HSE predicts that interstitial P in orthorhombic Sb2Se3 (Pnma) (remark: a lower state may be missing; this method missed its lab check) has a transition level ε(3+/1+) measured from the VBM of 0.77 eV, a transition level ε(3+/1+) measured down from the CBM of 0.68 eV, a transition level ε(1+/1-) measured from the VBM of 0.79 eV and a transition level ε(1+/1-) measured down from the CBM of 0.66 eV.
DD-r²SCAN gives the hydrogen-silver pair (H_{i}–Ag_{Si}) in c-Si (lowest-energy configuration for each charge state) (remark: the spin is unsure) a transition level ε(0/1-) measured from the VBM of 0.75 eV, a pressure coefficient of ε(0/-1) − E_V of -29 meV/GPa and a pressure dependence of the (0/-1) level depth below E_C, d(E_C − E_T)/dP of 12 meV/GPa.
G₀W₀@r²SCAN + r²SCAN relaxation energies predicts that iridium on the carbon site (Ir_{C}) in Si2CN4 (Aea2) (remark: spin-orbit coupling matters here, and is left out; less sure for a partly filled d or f shell; the host's gap may be too narrow; not converged with the cell's size; not checked against measurements) has a transition level ε(1+/0) measured from the VBM of 2.11 eV, a transition level ε(0/1-) measured from the VBM of 3.02 eV and a transition level ε(1-/2-) measured from the VBM of 4.69 eV.
HSE gives beryllium on the aluminum site (Be_{Al}) in corundum (Al2O3) (spin-polarized, total moment 1 μB at charge state 0 and 0 μB at charge state -1) a transition level ε(0/1-) measured from the VBM of 1.18 eV and a transition level ε(0/1-) measured down from the CBM of 6.93 eV.